{"compound": "tetragonal TaTiO4", "space_group": "I41md", "system": "(110) facet, film thickness 4.8 Å", "method": "r²SCAN", "remark": "doubtful: it includes the strain energy of another functional's geometry", "surface energy γ [J m⁻²]": 1.21}
{"compound": "FeB-type titanium monosilicide", "space_group": "Pnma", "system": "(100) facet, film thickness 9.7 Å", "method": "WC", "DOS within ~0.2 eV of EF [states/eV per atom]": 0.528}
{"compound": "cubic SrBa3", "space_group": "Fm-3m", "system": "(110) facet, film thickness 3.4 Å", "method": "PBE+D3(BJ)", "remark": "doubtful", "DOS within ~0.2 eV of EF [states/eV per atom]": 2.143}
{"compound": "orthorhombic antimony sesquioxide", "space_group": "Pccn", "system": "(001) facet, film thickness 5.4 Å", "method": "PBEsol+D3(BJ)", "valence band maximum below the vacuum level [eV]": 5.87}
{"compound": "wurtzite H4NF", "system": "substitutional O on the F site, 12.5% O doping", "method": "HSE06+D3(BJ)", "computed largest spacing between adjacent energy levels near the Fermi level [eV]": 3.537, "computed ε(lowest unoccupied) − ε(highest occupied) [eV]": 3.151, "total spin moment ms of the cell [μB]": 1, "maximum local spin moment [μB]": 0.671}
{"compound": "rhombohedral In5P3As2", "space_group": "R3m", "method": "PET-OMat-S (machine-learned potential)", "lowest optical phonon frequency at Γ (imaginary shown as negative) [cm-1]": 33.95}
{"compound": "ZnCl2", "space_group": "Pna21", "system": "(100) surface, 6.4 Å film", "method": "HSE06@PBE", "computed minimum direct energy gap [eV]": 5.943}
{"compound": "tetragonal ZrGeO4 (zirconium orthogermanate)", "space_group": "I41/a", "system": "(001) facet, film thickness 7.9 Å", "method": "HSE06@PBE", "valence band maximum below the vacuum level [eV]": 8.80}
{"compound": "γ-SnF2", "space_group": "P41212", "system": "(001) surface, 10.3 Å film", "method": "PBEsol", "surface energy γ [J m⁻²]": 0.18}
{"compound": "InGaAlAs3", "space_group": "Pm", "system": "neutral Al-on-Ga antisite (site 1 of 2), 24-atom cell, from the pure elements", "method": "MACE-MPA-0 (machine-learned potential)", "formation energy E_f [eV]": -0.25}
{"compound": "tetragonal MgCd2Se3", "space_group": "I-4m2", "method": "PBEsol", "cell volume per atom [Å3/atom]": 27.5}
{"compound": "monoclinic Ni3PdSi4", "space_group": "Pm", "system": "substitutional Pt on the Ni site (site 1 of 3), 16.7% Pt doping", "method": "PBE", "a-axis length [Å]": 5.364, "b-axis lattice constant [Å]": 3.400, "c lattice constant [Å]": 5.864, "mean distance between the dopant and its 10 nearest neighbours [Å]": 2.623, "change in average atomic volume [%]": 3.182}
{"compound": "hexagonal Nb2TaN3", "space_group": "P-6m2", "system": "substitutional W on the Nb site, +1.5% (0001) epitaxial strain, dopant fraction 1/8", "method": "PBEsol", "a-axis length [Å]": 2.975, "c lattice constant [Å]": 8.521, "mean distance between the dopant and its 6 nearest neighbours [Å]": 2.204, "change in average atomic volume [%]": -0.257}
{"compound": "Hf2ZrSe6", "system": "sheet", "method": "PBEsol", "a-axis length [Å]": 3.723, "b-axis lattice constant [Å]": 19.31, "mean NN distance [Å]": 2.655, "vertical distance between the top and bottom atoms [Å]": 3.156, "average distance between Se and its 3 nearest neighbours [Å]": 2.662}
{"compound": "tetragonal Zr4CuLiS8", "space_group": "I-4m2", "method": "PBE", "a-axis length [Å]": 7.434, "c lattice constant [Å]": 10.51}
{"compound": "hexagonal MoWS2Te2", "space_group": "P-6m2", "system": "substitutional Bi on the Te site, site fraction 1/8", "method": "PBE", "computed ε(lowest unoccupied) − ε(highest occupied) [eV]": 0.000}
{"compound": "hcp Fe", "space_group": "P63/mmc", "system": "(0001) surface, 5.8 Å film", "lab value": "Fe (δ, Im-3m): mean surface energy = 1.91 J/m² (at melting point, in argon, zero creep)", "method": "PET-MAD-S 1.6 (machine-learned potential)", "surface energy γ [J m⁻²]": 3.28}
{"compound": "Cd4S2TeSe", "space_group": "Pmm2", "system": "Sb substituting for Se, 1 in 4", "method": "r²SCAN", "a-axis length [Å]": 4.365, "b-axis lattice constant [Å]": 8.535, "c lattice constant [Å]": 6.203, "mean distance between the dopant and its 4 nearest neighbours [Å]": 2.772, "change in average atomic volume [%]": 1.194}
{"compound": "InGa3TeSe3", "space_group": "P3m1", "system": "Sb substituting for Se (site 3 of 3), 1 in 12", "method": "PBE+D3(BJ)", "a-axis length [Å]": 3.956, "c lattice constant [Å]": 15.91, "mean distance between the dopant and its 3 nearest neighbours [Å]": 2.618, "change in average atomic volume [%]": -0.062}
{"compound": "orthorhombic Cu2CsI3", "space_group": "Cmcm", "system": "substitutional Te on the I site (5-fold site), site fraction 1/12", "method": "PBE0+D4", "computed largest spacing between adjacent energy levels near the Fermi level [eV]": 2.262, "computed ε(lowest unoccupied) − ε(highest occupied) [eV]": 1.702, "total spin moment ms of the cell [μB]": 1, "maximum local spin moment [μB]": 0.236}
{"compound": "AlGa3PAs2Sb", "space_group": "Cm", "method": "rev-vdW-DF2", "remark": "doubtful: it includes the strain energy of another functional's geometry", "energy relative to the composition-weighted average of Ga4PAs2Sb and Al4PAs2Sb in their Cm forms [meV/atom]": -5.995}
{"compound": "trigonal ZnCdSe2", "space_group": "P3m1", "system": "(11-20) facet, film thickness 12.4 Å", "method": "r²SCAN", "E_vac − E_CBM [eV]": 4.05}
{"compound": "PtTl2", "space_group": "I4/mcm", "system": "neutral Tl-on-Pt antisite, 24-atom cell", "method": "r²SCAN+SOC", "DOS within ~0.4 eV of EF [states/eV per atom]": 0.442}
{"compound": "tetragonal CsGeI3 (cesium triiodogermanate)", "space_group": "P4/mbm", "method": "PET-MAD-S 1.6 (machine-learned potential)", "remark": "doubtful", "enthalpy of formation [eV per atom]": -1.07}
{"compound": "hexagonal In2TeSe", "space_group": "P63mc", "system": "substitutional Pb on the In site (next to 1 In and 3 Te), site fraction 1/16", "method": "HSE06", "computed ε(lowest unoccupied) − ε(highest occupied) [eV]": 0.000}
{"compound": "YSc2Al2N5", "space_group": "C2/m", "system": "(100) surface, 9.2 Å film", "method": "PBE", "surface energy γ [J m⁻²]": 2.66}
{"compound": "tetragonal ZnGa2O4 (zinc gallium oxide)", "space_group": "I41/amd", "system": "substitutional In on the Zn site, site fraction 1/4", "method": "PBEsol", "substitutional energy [eV]": 1.52}
{"compound": "tetragonal CaMgO2 (calcium magnesium dioxide)", "space_group": "P4/mmm", "method": "MACE-MPA-0 (machine-learned potential)", "cell volume per atom [Å3/atom]": 12.1}
{"compound": "tetragonal Sr2TeSe", "space_group": "P4/mmm", "method": "PBEsol", "cell volume per atom [Å3/atom]": 33.2}
{"compound": "trigonal GeSi2", "space_group": "P3m1", "system": "(11-20) facet, H-capped slab of thickness 3.9 Å", "method": "PBEsol", "valence band maximum below the vacuum level [eV]": 5.01}
{"compound": "tetragonal Ni2KSe2", "space_group": "I4/mmm", "system": "(101) facet, film thickness 11.1 Å", "method": "PBEsol", "surface energy γ [J m⁻²]": 0.45}
{"compound": "hexagonal FePd (iron palladium)", "space_group": "P63/mmc", "method": "SevenNet-0 (machine-learned potential)", "lowest optical phonon frequency at Γ (imaginary shown as negative) [cm-1]": 56.10}